{"compound": "CaIrGa₆", "space_group": "P4/mmm", "method": "LDA", "D(E) averaged from about 0.4 eV below to about 0.4 eV above EF [states/eV per atom]": 0.331}
{"compound": "Pt₄Pd₃Al", "space_group": "C2/m", "system": "Tl-on-Al substitution, 1 in 4", "method": "PBEsol", "D(E) averaged from about 0.4 eV below to about 0.4 eV above EF [states/eV per atom]": 0.994}
{"compound": "WMo2VTe8", "space_group": "Pmm2", "method": "r²SCAN+rVV10", "D(E) averaged from about 0.4 eV below to about 0.4 eV above EF [states/eV per atom]": 0.322, "near-EF spin polarization [%]": -16.73, "largest local spin magnetic moment μ_spin [μ_B]": 1.238}
{"compound": "YIrBi", "space_group": "P31m", "system": "Sc substituting for Y, 1 in 9", "method": "PBEsol", "D(E) averaged from about 0.4 eV below to about 0.4 eV above EF [states/eV per atom]": 0.458}
{"compound": "L12 TaCo₃", "system": "Au-on-Co substitution, 1 in 24", "method": "HSE12", "D(E) averaged from about 0.4 eV below to about 0.4 eV above EF [states/eV per atom]": 0.357}
{"compound": "Zr₄RuAlC₂", "space_group": "P6̄m2", "system": "N-on-C substitution, 1 in 8", "method": "r²SCAN+SOC", "D(E) averaged from about 0.4 eV below to about 0.4 eV above EF [states/eV per atom]": 0.509}
{"compound": "Sb₄Se₃", "space_group": "C2/m", "method": "vdW-DF2", "D(E) averaged from about 0.4 eV below to about 0.4 eV above EF [states/eV per atom]": 0.124}
{"compound": "Ti₂Nb₄CN₅", "space_group": "P1", "method": "r2SCAN", "D(E) averaged from about 0.4 eV below to about 0.4 eV above EF [states/eV per atom]": 0.420}